Calculated properties

Compound; System; Method; Remark; IR intensity per cell with the field normal to the surface [km/mol]
hydroxylated hexagonal La2O3(0001) with 10.0 × 10¹⁴ OH per cm²; "band of the bend of OH bonded to Hf and two La (the 4th highest in wavenumber of 4 such; one mode per cell) at the reacting site after the step O-HfCl3* + H2O → O-HfCl2(OH)* + HCl (earlier: HfCl4 binds at O-H and loses Cl as HCl), A_cell = 1.2 nm²"; rev-vdW-DF2; "not checked against measurements; one of several forms of this termination; the product may have lower forms; less sure, as it couples to atoms that were held"; 3.7
α-cristobalite SiO2(101) surface with 4.9 single silanol groups per nm²; "band of the rock of CH3 bonded to Si (the higher in wavenumber of 2 such; 2 modes per cell) at the reacting site after the step O-H* + SiMe2(NMe2)2 → O-SiMe2(NMe2)* + HNMe2, A_cell = 1.6 nm²"; rev-vdW-DF2; "not checked against measurements; the product may have lower forms"; 24
a-Al2O3 (7.2 F/nm²); band of the antisymmetric Al-F stretch of F bonded to two Al (one mode per cell), A_cell = 1.1 nm²; GGA-PBEsol; "not checked against measurements; one small patch, and a learned potential made the glass; less sure, as it couples to atoms that were held"; 1.6
β-Si3N4(0001) with 6.0 NH2 and 6.0 NH per nm²; "band of the rock of CH3 bonded to Si (the highest in wavenumber of 3 such; 2 modes per cell) at the reacting site after the step N-H* + SiMe3Cl → N-SiMe2Cl* + CH4, 1.5 nm² cell"; r²SCAN+rVV10; "not checked against measurements; the product may have lower forms"; 4.6
a-InGaZnO4 terminated by OH at an areal density of 6.9 nm⁻²; "band of the O-H stretch of hydrogen-bonded OH bonded to two Zn (the higher in wavenumber of 2 such; one mode per cell) at the reacting site after the step O-MoO2Cl* + H2O → O-MoO2(OH)* + HCl (earlier: MoO2Cl2 binds at O-H and loses Cl as HCl), A_cell = 1.2 nm²"; GGA-PBEsol; "not checked against measurements; one small patch, and a learned potential made the glass; the product may have lower forms"; 32
bare Si(100), with buckled dimers (p(2×2)); "band of the antisymmetric Si-C stretch of CH3 bonded to Si (mixed with the rock of CH3 bonded to Si; the lower in wavenumber of 2 such; one mode per cell) at the reacting site after the step SiMe3Cl → SiMe3* + Cl*, 1.2 nm² cell"; r²SCAN+rVV10; "not checked against measurements; the product may have lower forms"; 0.3
clean Mo(110); "band of the bend of CH bonded to two C and two Mo (mixed with the C-C stretch of CH bonded to two C and two Mo; the 5th highest in wavenumber of 7 such; 2 modes per cell) at the reacting site after the step RuCp2 → Ru(C5H5)* + C5H5*, A_cell = 1.1 nm²"; GGA-PBEsol; "not checked against measurements; the product may have lower forms"; 0.4
OH-terminated monoclinic HfO2(001) (7.6 bridging OH nm⁻²); "band of the bend of OH bonded to three Hf (mixed with the bend of OH bonded to two Hf; the lower in wavenumber of 2 such; one mode per cell) at the reacting site before the step O-H* + O-HfCl3* → (O)2HfCl2* + HCl (earlier: HfCl4 binds at O-H and loses Cl as HCl; one surface proton had also moved), A_cell = 1.1 nm²"; r²SCAN+rVV10; "not checked against measurements; less sure, as it couples to atoms that were held"; 13